| compound | symmetry | method | volume [Å³ per atom] |
|---|---|---|---|
| AgRbTe | P4/nmm, #129 | DFT-PBE | 33.8 |